{"compound": "Rh2TaV5", "space_group": "P-4m2", "system": "neutral Ta on the Rh site, 32-atom supercell", "method": "BEEF-vdW", "N(E) within ~0.4 eV of EF [states/eV per atom]": 0.983}
{"compound": "F6FeZr", "space_group": "Fm-3m", "system": "neutral missing Zr atom, 32-atom supercell", "method": "PBEsol", "N(E) within ~0.4 eV of EF [states/eV per atom]": 0.373, "spin polarisation near the Fermi level [%]": -31.67, "net μ_spin per cell [μ_B]": 18.34, "highest spin magnetic moment among all atomic sites [μ_B]": 3.823}
{"compound": "SnTa3V4", "space_group": "P4/mmm", "system": "neutral vanadium on the Ta site (site 1 of 3), 32-atom supercell", "method": "HSE06", "N(E) within ~0.4 eV of EF [states/eV per atom]": 0.808}
{"compound": "Ga3PdPt4Sr2", "space_group": "P-4m2", "system": "neutral missing Pt atom (site 3 of 3), 30-atom supercell", "method": "AM05", "N(E) within ~0.4 eV of EF [states/eV per atom]": 0.441}
{"compound": "GeSr4Zn3", "space_group": "Pmm2", "system": "neutral missing Zn atom (site 1 of 3), 32-atom supercell", "method": "vdW-DF", "N(E) within ~0.4 eV of EF [states/eV per atom]": 0.726}
{"compound": "Mg2RhSi", "space_group": "P6_3/mmc", "system": "neutral missing Si atom, 32-atom supercell", "method": "PBEsol", "remark": "doubtful", "N(E) within ~0.4 eV of EF [states/eV per atom]": 0.321}
{"compound": "Pd12Sn3Bi", "space_group": "P4/mmm", "method": "r2SCAN+D3(BJ)-ATM", "N(E) within ~0.4 eV of EF [states/eV per atom]": 0.285}
{"compound": "AgMg2Sc3", "space_group": "P4/mmm", "method": "HSE06", "N(E) within ~0.4 eV of EF [states/eV per atom]": 0.668}